Relaxed structures from a DFT study of amorphous Co35Ti65; melt-quenched, begun with parallel moments

They can include metastable forms, forms that only their symmetry keeps from distorting, and reference structures, such as a clean host or a free molecule. Many lattices were held, and may come from another functional. Learned potentials proposed many of the starting structures, and made any amorphous part.

A cell of the glass (49 Co and 91 Ti atoms), relaxed in PBEsol with its volume free:
140
Lattice="12.5561 0 0 0 12.5561 0 0 0 12.5561" pbc="T T T"
Co 12.531 5.598 0.05
Ti 4.828 2.975 0.067
Ti 11.62 3.019 0.128
Co 10.291 9.067 0.127
Ti 7.06 11.59 0.117
Ti 6.074 7.167 0.31
Co 11.337 0.72 0.499
Co 10.173 4.825 0.49
Ti 8.563 6.386 0.629
Co 9.439 11.339 0.797
Ti 7.001 1.534 0.932
Ti 1.358 12.098 0.885
Ti 5.142 9.832 0.995
Co 2.845 1.59 1.137
Ti 2.15 6.218 1.121
Ti 4.453 12.548 1.074
Ti 7.989 9.293 1.202
Ti 10.942 7.204 1.395
Co 4.063 7.571 1.46
Ti 2.415 9.42 1.562
Ti 12.174 9.781 1.761
Ti 9.597 2.1 1.874
Ti 7.286 4.076 1.936
Ti 0.046 4.553 2.233
Ti 0.31 1.726 2.255
Co 5.155 2.519 2.315
Ti 4.784 5.361 2.35
Ti 2.887 3.42 2.642
Co 8.499 7.474 2.629
Ti 11.022 12.05 2.566
Ti 8.007 12.007 2.741
Ti 9.877 4.976 2.802
Ti 0.596 7.497 2.935
Co 9.98 9.674 2.87
Ti 5.935 8.037 3.044
Co 6.122 10.606 3.009
Co 0.988 11.51 3.208
Co 7.421 1.756 3.317
Co 1.844 5.467 3.521
Ti 2.506 0.639 3.58
Ti 5.315 0.628 3.616
Ti 3.346 7.465 3.781
Co 1.722 9.368 3.858
Ti 3.885 10.594 3.878
Co 9.86 1.002 3.958
Co 11.809 5.849 4.07
Co 1.105 2.871 4.186
Co 8.684 3.659 4.213
Ti 7.71 6.105 4.223
Ti 10.371 7.594 4.183
Ti 7.947 9.322 4.232
Ti 11.199 2.923 4.351
Ti 5.894 3.584 4.462
Ti 12.081 9.945 4.535
Co 3.793 2.478 4.745
Co 5.48 6.063 4.699
Ti 12.268 0.4 4.931
Co 5.359 9.178 5.159
Ti 9.471 11.508 5.152
Ti 3.405 4.878 5.27
Co 1.29 7.166 5.335
Ti 6.584 11.614 5.338
Ti 8.299 1.717 5.634
Ti 0.642 4.723 5.645
Ti 10.234 5.016 5.72
Co 5.975 1.627 5.838
Co 3.944 0.287 5.878
Ti 1.786 11.496 5.866
Ti 2.657 8.958 6.086
Ti 1.858 1.801 6.183
Co 4.058 7.176 6.273
Ti 7.529 4.756 6.405
Ti 9.925 9.007 6.421
Co 11.45 11.114 6.365
Co 10.394 0.819 6.54
Co 8.927 6.895 6.504
Co 7.675 9.846 6.539
Ti 6.53 7.604 6.588
Ti 11.879 6.962 6.728
Ti 4.39 10.782 6.775
Ti 11.824 2.588 7.052
Co 9.509 3.241 7.137
Co 7.936 12.424 7.199
Ti 4.253 2.687 7.27
Ti 0.207 9.316 7.266
Co 2.144 3.905 7.392
Ti 2.136 6.516 7.626
Ti 4.873 5.449 7.694
Ti 6.992 2.824 7.914
Ti 5.804 0.412 7.969
Ti 12.359 12.467 7.984
Ti 9.594 10.977 8.122
Co 1.989 10.504 8.15
Ti 3.074 0.156 8.38
Ti 9.9 5.632 8.401
Co 7.315 5.8 8.416
Ti 4.324 8.504 8.449
Ti 0.187 4.778 8.543
Co 10.402 8.258 8.531
Ti 6.575 10.442 8.478
Ti 9.354 1.31 8.683
Ti 8.162 8.172 8.879
Ti 1.355 2.078 9.087
Co 10.961 3.184 9.159
Co 12.409 7.124 9.191
Co 4.155 10.729 9.365
Co 8.575 3.63 9.519
Co 4.666 2.097 9.582
Ti 3.066 4.022 9.704
Co 3.646 6.352 9.662
Ti 1.767 8.713 9.685
Ti 11.778 9.775 9.756
Co 7.844 12.051 9.827
Co 10.58 11.962 9.953
Ti 5.917 4.183 10.071
Ti 5.841 6.962 10.059
Ti 1.19 11.854 10.238
Ti 11.698 1.341 10.446
Ti 6.987 1.686 10.495
Ti 8.209 5.753 10.648
Co 0.507 3.669 10.678
Ti 5.389 12.204 10.689
Ti 10.965 4.877 10.784
Ti 1.393 6.034 10.767
Ti 10.453 7.512 10.855
Ti 8.998 10.191 10.919
Ti 6.103 9.479 10.982
Ti 3.1 1.169 11.2
Co 8.079 8.077 11.488
Ti 3.599 8.146 11.61
Ti 3.377 10.805 11.683
Ti 9.243 0.557 11.807
Co 1.232 10.084 11.876
Co 0.936 1.467 12.032
Ti 8.597 3.363 11.965
Ti 4.063 5.485 11.963
Ti 11.512 11.164 12.067
Ti 0.349 8.112 12.235
Co 6.473 4.771 12.336
Ti 1.912 3.648 12.535

A cell of the glass (49 Co and 91 Ti atoms), relaxed in PBEsol with its volume free:
140
Lattice="12.538 0 0 0 12.538 0 0 0 12.538" pbc="T T T"
Co 11.562 4.557 0.24
Co 6.162 7.515 0.203
Ti 1.571 11.744 0.197
Ti 9.739 0.831 0.442
Co 5.053 3.379 0.417
Co 11.897 9.645 0.485
Ti 9.699 8.206 0.672
Ti 1.643 8.892 0.805
Ti 4.532 9.137 0.84
Co 3.896 6.9 0.861
Ti 7.314 2.218 1.046
Co 7.443 12.279 1.035
Ti 6.64 4.971 1.099
Ti 4.535 11.979 1.085
Co 0.181 0.954 1.207
Ti 7.256 9.777 1.173
Ti 0.988 3.316 1.265
Ti 1.673 6.015 1.357
Ti 9.502 5.081 1.474
Co 8.024 7.065 1.565
Ti 11.93 7.115 1.67
Ti 9.875 10.855 1.72
Co 4.845 1.503 1.821
Co 3.188 3.053 1.864
Ti 10.859 2.675 2.016
Co 2.918 10.532 1.971
Ti 4.165 5.129 2.295
Ti 0.02 10.88 2.419
Ti 2.111 0.585 2.572
Co 11.128 0.311 2.725
Co 12.077 4.809 2.651
Ti 6.057 7.59 2.704
Co 8.499 3.19 2.892
Co 10.084 6.659 2.935
Co 10.993 9.061 3.039
Ti 8.867 0.703 3.091
Ti 3.239 7.799 3.123
Co 1.043 8.573 3.063
Co 7.646 10.944 3.249
Ti 6.317 0.47 3.302
Ti 6.085 3.375 3.286
Co 1.942 4.578 3.395
Ti 8.67 8.72 3.429
Ti 5.18 10.218 3.447
Ti 0.55 2.576 3.783
Co 4.088 12.34 3.751
Ti 8.027 5.537 3.876
Ti 3.63 2.493 4.116
Ti 2.319 10.575 4.176
Co 5.676 5.675 4.281
Ti 0.638 6.375 4.287
Ti 10.576 4.187 4.376
Ti 9.931 11.114 4.583
Co 10.379 1.749 4.701
Ti 12.376 12.505 4.75
Ti 3.397 5.489 5.018
Ti 12.386 9.3 4.958
Ti 10.392 6.915 5.162
Co 7.612 7.546 5.22
Ti 5.153 8.014 5.225
Ti 8.096 2.617 5.29
Co 7.971 12.52 5.297
Ti 7.091 10.044 5.467
Ti 2.454 0.522 5.647
Ti 5.527 0.701 5.825
Ti 2.568 8.166 5.817
Co 9.91 9.094 5.804
Ti 1.547 3.786 5.912
Ti 5.575 3.623 6.122
Co 11.895 5.049 6.171
Co 9.041 5.305 6.342
Co 1.535 10.74 6.272
Ti 12.127 2.229 6.387
Ti 4.199 10.601 6.392
Co 3.764 2.407 6.553
Ti 6.792 5.916 6.644
Co 12.126 7.693 6.716
Ti 9.932 0.653 6.874
Co 4.451 6.317 6.859
Ti 11.611 10.959 7.002
Co 0.496 0.199 7.172
Ti 9.99 3.469 7.221
Ti 1.439 6.241 7.166
Co 7.658 1.241 7.309
Ti 8.858 10.776 7.301
Co 6.454 11.55 7.257
Ti 8.628 7.759 7.41
Co 4.12 0.309 7.712
Co 7.303 3.654 7.826
Ti 5.855 8.592 7.765
Ti 3.345 4.315 7.886
Ti 1.191 9.025 7.918
Ti 10.955 6.047 8.028
Ti 2.033 1.801 8.248
Ti 10.844 8.944 8.395
Ti 0.528 4.135 8.481
Ti 2.202 11.502 8.512
Ti 5.68 1.961 8.637
Ti 3.55 7.196 8.745
Ti 5.725 5.146 8.965
Ti 11.89 0.884 9.116
Ti 8.604 5.129 9.109
Ti 5.179 11.047 9.091
Co 3.444 9.386 9.194
Ti 8.705 2.283 9.309
Co 12.405 10.982 9.279
Co 10.059 11.34 9.311
Ti 7.767 12.412 9.343
Co 7.013 7.219 9.384
Ti 7.956 9.616 9.491
Ti 0.369 7.026 9.629
Ti 11.057 3.591 9.841
Co 9.442 7.435 9.772
Co 2.577 5.294 9.868
Ti 3.524 0.542 10.206
Co 1.533 2.673 10.317
Co 1.223 0.096 10.609
Ti 3.983 3.326 10.564
Co 10.136 0.943 10.688
Ti 5.447 8.491 10.671
Ti 1.039 9.668 10.69
Ti 6.772 3.598 10.973
Ti 10.851 9.079 10.962
Ti 10.667 6.094 11.206
Ti 0.834 4.797 11.344
Ti 2.644 7.286 11.348
Ti 3.539 10.558 11.345
Co 7.804 1.144 11.444
Ti 4.978 5.749 11.509
Ti 6.33 11.105 11.521
Ti 7.86 6.219 11.576
Co 8.026 8.666 11.552
Ti 8.964 11.118 11.609
Ti 11.606 11.711 11.639
Ti 5.554 1.192 11.668
Ti 12.189 1.982 11.787
Ti 9.41 3.439 11.875
Co 0.092 7.385 11.951
Co 2.953 4.609 12.434
Ti 2.771 1.719 12.458

A cell of the glass (49 Co and 91 Ti atoms), relaxed in PBEsol with its volume free:
140
Lattice="12.5544 0 0 0 12.5544 0 0 0 12.5544" pbc="T T T"
Ti 6.728 3.033 0.125
Ti 1.453 5.152 0.054
Ti 5.542 12.271 0.218
Co 3.256 0.642 0.315
Co 2.501 3.037 0.295
Co 0.043 2.87 0.394
Ti 7.887 5.687 0.441
Ti 7.968 10.604 0.54
Ti 9.481 3.179 0.55
Ti 0.114 11.901 0.656
Co 7.373 0.896 0.947
Ti 4.203 4.75 0.907
Co 10.172 6.178 0.892
Ti 3.191 7.388 0.984
Ti 3.018 11.05 1.188
Ti 9.67 0.143 1.304
Ti 1.124 9.199 1.286
Ti 10.635 10.085 1.292
Ti 5.606 9.506 1.562
Ti 11.773 4.834 1.706
Ti 4.623 2.074 1.808
Ti 1.523 1.146 1.964
Ti 5.777 6.86 2.042
Ti 8.651 7.929 2.017
Co 1.359 6.501 2.139
Ti 11.689 7.676 2.212
Ti 11.239 2.193 2.306
Ti 1.758 3.82 2.486
Ti 6.269 4.227 2.642
Co 4.165 0.024 2.71
Co 3.517 8.829 2.731
Co 11.702 12.093 2.76
Ti 8.096 1.978 2.863
Ti 9.183 4.418 2.874
Ti 6.584 12.16 2.945
Ti 8.915 10.672 3.234
Co 10.359 6.308 3.415
Co 7.135 9.161 3.406
Co 3.907 3.625 3.495
Co 7.758 6.238 3.508
Ti 1.456 11.292 3.471
Ti 3.34 5.941 3.74
Ti 1.509 8.371 3.902
Ti 11.662 9.857 3.901
Ti 4.28 10.671 3.878
Co 5.8 1.893 4.052
Co 11.614 3.937 4.093
Ti 10.021 0.286 4.223
Ti 2.926 1.419 4.221
Ti 0.282 5.885 4.261
Ti 0.021 1.362 4.493
Ti 5.306 8.121 4.456
Co 5.544 5.56 4.585
Co 9.746 2.538 4.719
Ti 9.347 8.203 4.716
Ti 7.344 3.713 4.967
Ti 1.451 3.483 5.124
Co 11.669 7.667 5.218
Ti 7.238 10.466 5.439
Co 12.061 11.867 5.357
Ti 9.768 5.248 5.486
Ti 4.925 0.338 5.559
Ti 7.754 0.912 5.56
Ti 4.348 3.515 5.836
Ti 7.276 6.66 5.795
Co 0.545 9.738 5.913
Ti 3.232 9.238 5.971
Ti 10.14 10.613 5.985
Co 2.167 5.324 6.121
Co 5.102 10.496 6.172
Ti 2.007 11.776 6.155
Ti 4.285 6.265 6.518
Ti 11.365 3.166 6.585
Ti 1.392 7.561 6.601
Co 3.097 1.383 6.723
Co 6.166 2.269 6.731
Co 0.558 1.207 6.788
Co 8.791 2.981 6.897
Ti 10.366 0.84 6.967
Ti 12.182 5.613 7.023
Co 9.755 6.972 6.981
Co 6.266 12.428 7.343
Ti 5.562 8.407 7.422
Ti 11.522 8.573 7.404
Ti 6.697 4.535 7.476
Ti 1.723 3.113 7.637
Ti 8.352 8.88 7.559
Ti 12.26 11.533 7.801
Ti 8.329 11.737 7.852
Co 7.43 6.697 8.09
Ti 4.036 11.36 8.058
Ti 9.513 4.792 8.334
Co 3.256 7.995 8.345
Co 6.475 10.268 8.267
Co 3.938 4.122 8.395
Ti 1.712 9.857 8.398
Co 10.107 10.358 8.38
Ti 4.585 1.553 8.545
Ti 7.678 1.788 8.637
Ti 2.219 5.743 8.578
Co 12.268 4.179 8.825
Ti 1.966 0.342 8.923
Ti 12.256 1.738 9.081
Co 0.735 7.831 9.131
Co 10.053 2.341 9.164
Ti 4.91 6.401 9.37
Co 9.409 7.964 9.427
Ti 11.283 6.6 9.496
Ti 10.335 12.337 9.712
Ti 5.851 3.784 9.849
Co 6.802 8.406 9.86
Ti 4.517 9.375 9.923
Ti 6.298 11.906 9.899
Ti 11.6 9.47 10.014
Ti 1.838 3.439 10.272
Ti 7.648 6.237 10.312
Ti 8.475 10.125 10.347
Co 0.864 5.655 10.473
Co 12.536 11.872 10.473
Ti 8.625 3.535 10.732
Ti 3.788 12.048 10.743
Ti 2.509 7.531 10.826
Co 6.257 1.513 10.859
Co 3.468 5.264 11.062
Ti 11.526 4.213 11.152
Co 9.742 5.703 11.173
Ti 1.696 10.316 11.203
Ti 8.387 0.673 11.399
Ti 4.139 2.332 11.423
Ti 1.352 1.084 11.553
Co 6.049 10.167 11.624
Ti 11.086 1.472 11.729
Co 5.932 5.069 11.729
Co 10.274 11.274 11.796
Ti 5.392 7.421 11.859
Ti 9.703 8.12 11.894
Ti 12.324 7.224 12.017
Co 3.734 9.441 12.189
Co 12.109 9.645 12.176
Co 7.433 8.295 12.409
